First-principles data

Q: What does harmonic transition-state theory on r2SCAN+rVV10//rev-vdW-DF2 give for the Mo((CH3)3CN)2(N(CH3)2)2* → Mo(CH3C(CH2)(CH3)N)((CH3)3CN)(N(CH3)2)2* + H* step on Mo(321) with a preadsorbed CO layer of 5.4 nm⁻² (surface cell area 1.67 nm²) (remark: the same calculation in rev-vdW-DF2 missed its lab check on clean surfaces' barriers; may be too fast, as any rise to the separated fragments isn't counted)?
A: The 200 °C forward rate constant, log10(k/s⁻¹) is 7.3, the 300 °C forward rate constant, log10(k/s⁻¹) is 8.3, the 400 °C forward rate constant, log10(k/s⁻¹) is 9.1 and the log10 of the reactive sticking coefficient at 300 °C, neglecting site blocking by the layer is 0.0.

Task: estimate the harmonic transition-state theory on RPBE//rev-vdW-DF2 result for the reaction Rh(EtCp)(cod)* → Rh(cyclo[C(CHCH3)CHCHCHCH])(cod)* + H* on Rh(111) precovered with 5.7 CO per nm² (1.57 nm² cell, cod: 1,5-cyclooctadiene) (remark: may be too fast, as any rise to the separated fragments isn't counted).
Answer: 200 °C forward rate constant, log10(k/s⁻¹) 8.1, 300 °C forward rate constant, log10(k/s⁻¹) 8.9 and 400 °C forward rate constant, log10(k/s⁻¹) 9.5

Q: What does harmonic transition-state theory on RPBE//rev-vdW-DF2 give for Ru(CO)5* dissociation to Ru(CO)4* and CO* on the Al-terminated RuAl(100) surface at a precoverage of 16.1 H nm⁻² (surface cell area 1.61 nm²) (remark: may be too fast, as any rise to the separated fragments isn't counted)?
A: The 200 °C forward rate constant, log10(k/s⁻¹) is 11.8, the 300 °C forward rate constant, log10(k/s⁻¹) is 12.4 and the 400 °C forward rate constant, log10(k/s⁻¹) is 12.7.

Task: estimate the harmonic transition-state theory on RPBE//rev-vdW-DF2 result for the reaction Ir(C2H4)2(acac)* → Ir(CH3C(O)CC(CH3)O)(C2H4)2* + H* on Ir(211) precovered with 2.2 B per nm² (1.82 nm² cell, acac: acetylacetonate) (remark: it may split as it lands; may be too fast, as any rise to the separated fragments isn't counted).
Answer: 200 °C forward rate constant, log10(k/s⁻¹) 6.2, 300 °C forward rate constant, log10(k/s⁻¹) 7.4 and 400 °C forward rate constant, log10(k/s⁻¹) 8.2